According to GGA-PBEsol, PtMoSeTe3 (P3m1) has a density of states within about 0.2 eV of the Fermi level of 0.410 states/eV per atom.

According to r2SCAN+D3(BJ), beta-tin-type InSb (No. 119) has a density of states within about 0.2 eV of the Fermi level of 0.378 states/eV per atom and a mean Fermi velocity of 12.75 10⁵ m/s.

According to GGA-PBE, a two-dimensional (2D) nanosheet of TaS2 has a density of states within about 0.2 eV of the Fermi level of 0.516 states/eV per atom and a mean in-plane Young's modulus of the sheet of 90.74 N/m.

According to GGA-PBE, GaYS2H2 (No. 25) (same cell size and shape as YGaSe2H2) has a density of states within about 0.2 eV of the Fermi level of 0.422 states/eV per atom.

At the GGA-PBEsol level, InTi3O6 (No. 146) shows a density of states within about 0.2 eV of the Fermi level of 0.551 states/eV per atom, a spin polarisation near the Fermi level of 41.31 % and a largest spin moment on one atom of 0.798 μB.

At the GGA-PBE level, TiNbS4 (P-4m2) shows a density of states within about 0.2 eV of the Fermi level of 0.671 states/eV per atom, a spin polarisation near the Fermi level of 92.44 % and a largest spin moment on one atom of 0.552 μB.

At the GGA-PBE level, TiTa2N3 (No. 174) shows a density of states within about 0.2 eV of the Fermi level of 0.248 states/eV per atom.

At the r²SCAN level, Cu4MgSn (P-6m2) (at 10 GPa) shows a density of states within about 0.2 eV of the Fermi level of 0.146 states/eV per atom.

At the LDA (VWN) level, ReWSe4 (No. 187) shows a density of states within about 0.2 eV of the Fermi level of 0.557 states/eV per atom.

According to rev-vdW-DF2, NbWS4 (No. 187) (same cell size and shape as WReS4) has a density of states within about 0.2 eV of the Fermi level of 0.417 states/eV per atom.

At the LDA level, Zr2Si3C2Ge3 (No. 160) shows a density of states within about 0.2 eV of the Fermi level of 0.616 states/eV per atom.

At the GGA-PBEsol level, MoNbS4 (No. 187) shows a density of states within about 0.2 eV of the Fermi level of 0.427 states/eV per atom.

At the r²SCAN level, NbTaMo2 (Fm-3m) shows a density of states within about 0.2 eV of the Fermi level of 0.561 states/eV per atom and a mean Fermi velocity of 8.265 10⁵ m/s.

According to AM05, V2SnCGe2 (No. 119) (same cell size and shape as SnSi2CGe2) has a density of states within about 0.2 eV of the Fermi level of 0.848 states/eV per atom.

According to revPBE, Zr2AsO (No. 166) (7.5 GPa) (remark: doubtful: the average over energy may be far from the value at the Fermi level itself, and can even change the other way) has a density of states within about 0.2 eV of the Fermi level of 0.539 states/eV per atom.

At the r2SCAN+rVV10 level, WReSe3Te (P3m1) (at 6 GPa) shows a density of states within about 0.2 eV of the Fermi level of 0.536 states/eV per atom.

At the r2SCAN+rVV10 level, Hf2SSe2Te (No. 8) (remark: doubtful) shows a density of states within about 0.2 eV of the Fermi level of 0.047 states/eV per atom.

According to PBE+D3(BJ), PtNbS2Se2 (No. 10) has a density of states within about 0.2 eV of the Fermi level of 0.648 states/eV per atom.

According to GGA-PBEsol, Ti2NF2Cl (No. 47) has a density of states within about 0.2 eV of the Fermi level of 0.424 states/eV per atom.

At the GGA-PBEsol level, Cu4NbTi (No. 38) (biaxial ε∥ = +0.5%, (001) plane) shows a density of states within about 0.2 eV of the Fermi level of 0.637 states/eV per atom, an energy relative to the unstrained cell of 0.337 meV/atom and a mean in-plane stress, positive in tension of 0.935 GPa.

According to vdW-DF-cx, Sn2Ni3Pt3 (No. 115) (-2.4% strain along [110], no Poisson relaxation) (remark: doubtful) has a density of states within about 0.2 eV of the Fermi level of 0.386 states/eV per atom.

According to GGA-PBEsol, Co2Ru2GeSi3 (Pm) has a density of states within about 0.2 eV of the Fermi level of 0.636 states/eV per atom, a spin polarisation near the Fermi level of 1.67 % and a largest spin moment on one atom of 0.481 μB.

According to r2SCAN+rVV10, RuMn (No. 221) (remark: doubtful) has a density of states within about 0.2 eV of the Fermi level of 0.494 states/eV per atom and a mean Fermi velocity of 6.049 10⁵ m/s.

At the PBE+D2 level, MgSiN2 (P-6m2) shows a density of states within about 0.2 eV of the Fermi level of 0.611 states/eV per atom and a mean Fermi velocity of 2.050 10⁵ m/s.

According to GGA-PBE, LiIn3 (Pm-3m) (remark: doubtful) has a density of states within about 0.2 eV of the Fermi level of 0.487 states/eV per atom and a mean Fermi velocity of 10.09 10⁵ m/s.

At the r2SCAN+rVV10 level, NiPt2PdSi4 (No. 6) shows a density of states within about 0.2 eV of the Fermi level of 0.260 states/eV per atom.

According to vdW-DF, MoTaP2Cl2 (No. 187) (4 GPa) has a density of states within about 0.2 eV of the Fermi level of 0.697 states/eV per atom.

According to GGA-PBEsol, Ga2NAs (No. 160) (strained +0.75% in shear between [11-20] and [0001]) has a density of states within about 0.2 eV of the Fermi level of 0.142 states/eV per atom, an energy relative to the unstrained cell of 0.118 meV/atom and a shear stress of 0.299 GPa.

At the r2SCAN+D3(BJ) level, NbHfSe4 (No. 10) (3 GPa) shows a density of states within about 0.2 eV of the Fermi level of 0.388 states/eV per atom.

According to GGA-PBEsol, Li3IrN (No. 221) has a density of states within about 0.2 eV of the Fermi level of 0.853 states/eV per atom, a spin polarisation near the Fermi level of -52.51 % and a largest spin moment on one atom of 0.945 μB.

At the r²SCAN level, ordered Zr0.5Ti0.5N (No. 123) shows a density of states within about 0.2 eV of the Fermi level of 0.423 states/eV per atom and a mean Fermi velocity of 7.201 10⁵ m/s.

At the r²SCAN level, InGaAs2 (R-3m) shows a density of states within about 0.2 eV of the Fermi level of 0.529 states/eV per atom.